Calculated properties

- amorphous Al₂O₃ surface with F at an areal density of 7.2 atoms/nm², C atom (bonded to 2 C and F; one of 2 alike) of intact adsorbed hexafluorobutadiene, adsorbed at a surface density of 0.90 × 10¹⁴ per cm²: HSE06 ΔSCF on r2SCAN+rVV10 geometries (remark: not checked against measurements; one small patch, and a learned potential made the glass; the surface is metastable, as it has a lower form) ΔEB(C 1s) relative to C(2 C, F) in gaseous C₄F₆ 0.17 eV
- (1̄11) face of monoclinic-phase HfO₂ hydroxylated to 2.3 terminal and 2.3 bridging OH nm⁻² with 2.3 coadsorbed H₂O nm⁻², C atom (in C4H12NSi; bonded to 2 H, N and C; C-N 1.48 Å, C-C 1.52 Å) of the adsorbed product of the step O-H* + SiH2(NEt2)2 → O-SiH2(NEt2)* + HNEt2, adsorbed at a surface density of 0.76 × 10¹⁴ per cm²: r2SCAN ΔSCF on r2SCAN+rVV10 geometries (remark: not checked against measurements; the product may have lower forms) shift in C 1s binding energy relative to C bonded to 2 H, N and C in gas-phase SiH2(NEt2)2 (BDEAS) -0.42 eV, initial-state part of the C 1s shift (relative to C bonded to 2 H, N and C in gaseous SiH2(NEt2)2) 0.62 eV, final-state (screening) part of the C 1s shift (relative to C bonded to 2 H, N and C in gaseous SiH2(NEt2)2) -1.04 eV
- α-quartz SiO₂(0001) with Si–O–Si bridges closing the surface and no hydroxyls, C atom (in C9H24HfN3; bonded to 3 H and N; one of 3 alike) of the adsorbed product of the step Hf(NEtMe)4 → Hf(NEtMe)3* + NEtMe*, adsorbed at a surface density of 0.70 × 10¹⁴ per cm²: r2SCAN ΔSCF on r2SCAN+rVV10 geometries (remark: not checked against measurements; the product may have lower forms) core-level C 1s binding-energy shift relative to C bonded to 3 H and N in gaseous Hf(NEtMe)4, a mean over 4 such atoms 0.31 eV, ground-state (initial-state) contribution to the C 1s binding-energy shift relative to C bonded to 3 H and N in gaseous Hf(NEtMe)4, averaged over 4 such atoms 0.74 eV, relaxation part of the C 1s core-level binding-energy shift relative to C with 3 H and N neighbors in isolated gas-phase tetrakis(ethylmethylamino)hafnium, averaged over 4 such atoms -0.43 eV